Calculated properties

formula; symmetry; theory; result
Ag4GeP10; R3m, rhombohedral; r2SCAN; "rms displacement at 298 K (Ag, c) 0.115 Å; rms displacement at 298 K (Ag, perpendicular to c) 0.110 Å; rms displacement at 298 K (Ge, c) 0.103 Å; rms displacement at 298 K (Ge, perpendicular to c) 0.102 Å; rms displacement at 298 K (P, c) 0.093 Å; rms displacement at 298 K (P, perpendicular to c) 0.090 Å"
MnCa2N3; C2/c, monoclinic; r2SCAN; "rms displacement at 298 K (N, a) 0.106 Å; rms displacement at 298 K (N, b) 0.097 Å; rms displacement at 298 K (N, c) 0.086 Å"
RuZnSbO6; P42nm, tetragonal; r2SCAN; "rms displacement at 298 K (O, c) 0.066 Å; rms displacement at 298 K (O, perpendicular to c) 0.080 Å"
Bi2ErO4I; P4/mmm, tetragonal; r2SCAN; "rms displacement at 298 K (Er, c) 0.088 Å; rms displacement at 298 K (Er, perpendicular to c) 0.071 Å; rms displacement at 298 K (Bi, c) 0.077 Å; rms displacement at 298 K (Bi, perpendicular to c) 0.074 Å; rms displacement at 298 K (O, c) 0.095 Å; rms displacement at 298 K (O, perpendicular to c) 0.080 Å"
UFe3B2; P6/mmm; r2SCAN; "rms displacement at 298 K (U, c) 0.064 Å; rms displacement at 298 K (U, perpendicular to c) 0.068 Å; rms displacement at 298 K (Fe, c) 0.071 Å; rms displacement at 298 K (Fe, perpendicular to c) 0.071 Å; rms displacement at 298 K (B, c) 0.069 Å; rms displacement at 298 K (B, perpendicular to c) 0.078 Å"
Zr2FePtSb2; I-42d; r2SCAN; "rms displacement at 298 K (Sb, c) 0.064 Å; rms displacement at 298 K (Sb, perpendicular to c) 0.064 Å"
Mn3(BO3)2; Pnnm; r2SCAN+U; "rms displacement at 298 K (O, a) 0.076 Å; rms displacement at 298 K (O, b) 0.092 Å; rms displacement at 298 K (O, c) 0.083 Å"
CaSr2F6; Immm, orthorhombic; r2SCAN; "rms displacement at 298 K (F, a) 0.101 Å; rms displacement at 298 K (F, b) 0.099 Å; rms displacement at 298 K (F, c) 0.099 Å"